We ran optB88-vdW//rev-vdW-DF2 on the cyclic adsorbate cyclo[CCH2CH2CHCCH2CH2CH] on an Ir(111) slab (remark: the same calculation in rev-vdW-DF2 missed its lab check) and found that its formation energy (against CH4(g) and H2(g)) is 6.39 eV.